Ge1 N4 Si2 (No. 6) / PET-OMAD-S (machine-learned potential) / heat of formation -0.9 eV/atom
C2 Si1 Zr1 (No. 156) / RPBE / heat of formation -0.1 eV/atom
Cd1 Hg1 S4 Zn2 (No. 8) / DFT-PBE (remark: doubtful: it includes the strain energy of another functional's geometry) / heat of formation -0.6 eV/atom
ZrNbGe2Si2 (C2) / DFT-r2SCAN (remark: doubtful: it includes the strain energy of another functional's geometry) / heat of formation -0.4 eV/atom
Ir1 Nb2 Si4 Zr1 (No. 6) / optB88-vdW / heat of formation -0.4 eV/atom
Bi2 Ca1 Hg2 (No. 164) / PET-OMAD-S (machine-learned potential) / heat of formation -0.3 eV/atom
N1 Sc3 Te3 (No. 189) / DFT-PBE / heat of formation -1.3 eV/atom
Li1 O12 Te3 V1 (No. 3) / PBE+U / heat of formation -1.6 eV/atom
N3 P1 W1 (No. 38) / MACE-MPA-0 (machine-learned potential) / heat of formation -0.2 eV/atom
ordered Mg0.5Zn0.5O (No. 38) / PBE+D3 (remark: doubtful: it includes the strain energy of another functional's geometry) / heat of formation -2.1 eV/atom
Ba2 Bi1 O6 Y1 (No. 123) / DFT (LDA) (remark: doubtful: it includes the strain energy of another functional's geometry) / heat of formation -2.8 eV/atom
ordered AlSe0.5S0.5, free-standing 2D crystal / WC / heat of formation -0.8 eV/atom
ordered AlP0.5As0.5 (No. 8) / DFT-r2SCAN / heat of formation -0.7 eV/atom
B2 Gd2 V1 (No. 62) / PBE+U / heat of formation 0.2 eV/atom
Tm4LaFe10Si10 (I4/mmm) / DFT-PBE / heat of formation -0.7 eV/atom
B5 Mn11 W6 (No. 12) / DFT-PBE / heat of formation -0.2 eV/atom